Computed values

When Ag6F5 in C2/m is calculated with r2SCAN, the absorptive part of the interband relative permittivity at 3 eV is 1.6 and the absorptive part of the interband relative permittivity at 5 eV is 2.3.
We ran r2SCAN on La$_{2}$ScPt$_{7}$P$_{3}$ in I-4m2 and found that its absorptive part of the interband relative permittivity at 3 eV is 14 and its absorptive part of the interband relative permittivity at 5 eV is 9.6.
We ran r2SCAN+rVV10 on InTe in Fm-3m and found that its absorptive part of the interband relative permittivity at 3 eV is 15 and its absorptive part of the interband relative permittivity at 5 eV is 7.0.
We ran r2SCAN on ZnRh$_{3}$O$_{6}$ in Cmmm and found that its absorptive part of the interband relative permittivity at 0.5 eV is 38, its absorptive part of the interband relative permittivity at 0.75 eV is 21, its absorptive part of the interband relative permittivity at 1 eV is 13, its absorptive part of the interband relative permittivity at 1.25 eV is 10, its absorptive part of the interband relative permittivity at 1.5 eV is 6.3 and its absorptive part of the interband relative permittivity at 2 eV is 2.5.